| crystal | space group | case | method | result |
|---|---|---|---|---|
| YP5 | P21/m | (001) surface, 5.2 Å film | GAM | surface energy 0.75 J/m² |
| Nb₂Si₆W | C222 | - | LDA | energy of formation -0.56 eV per atom |